HfTi2NbN4 (P4mm, no. 99), arsenic incorporated on the nitrogen sublattice (next to 1 Hf, 4 Nb and 1 Ti), site fraction 1/16
functional: r2SCAN
DOS within ~0.4 eV of E_F: 0.341 states/eV per atom

NbW3Se7Te (P3m1, no. 156), neutral selenium vacancy (site 4 of 7), 48 atoms/cell
functional: HSE06
DOS within ~0.4 eV of E_F: 0.101 states/eV per atom

Rb2AcOsO6 (Fm-3m), Cl substituting for O, 16.7% Cl
functional: HSE06
DOS within ~0.4 eV of E_F: 0.509 states/eV per atom

TaWSi4 (C2/m)
functional: r2SCAN+SOC
DOS within ~0.4 eV of E_F: 0.231 states/eV per atom

Ag5Al (Pmmn, no. 59), germanium incorporated on the aluminum sublattice, site fraction 1/4
functional: r2SCAN
DOS within ~0.4 eV of E_F: 0.280 states/eV per atom

ordered W0.5Mo0.5GeSi (Amm2, no. 38)
functional: PBEsol
DOS within ~0.4 eV of E_F: 0.188 states/eV per atom

LaV2Si2C (P4/mmm, no. 123), neutral carbon vacancy, 24 atoms/cell
functional: HSE06
DOS within ~0.4 eV of E_F: 0.408 states/eV per atom

MgLaAg2 (P63/mmc, no. 194), cadmium incorporated on the silver sublattice, site fraction 1/16
functional: r2SCAN
DOS within ~0.4 eV of E_F: 0.692 states/eV per atom

L21 TiCu2Al
functional: TM
DOS within ~0.4 eV of E_F: 0.436 states/eV per atom

PtCu2Al (P4/mmm), neutral Pt-on-Cu antisite, 32-atom cell
functional: PBEsol
DOS within ~0.4 eV of E_F: 0.344 states/eV per atom

HfTaAl4 (F-43m, no. 216)
functional: PBEsol
DOS within ~0.4 eV of E_F: 0.457 states/eV per atom

Ti3Rh2In3 (P-62m), Nb substituting for Ti, 1 in 9
functional: PBEsol
DOS within ~0.4 eV of E_F: 0.688 states/eV per atom